DFT results

Task: estimate the PBEsol with the coupling to phonons result for NbTiHf2Ge2 (space group P42/mmc).
Answer: Sommerfeld constant γ 13.56 mJ/(mol K²)

Task: estimate the PBEsol with the coupling to phonons result for NaCaAl4 (space group F-43m).
Answer: Sommerfeld constant γ 14.20 mJ/(mol K²)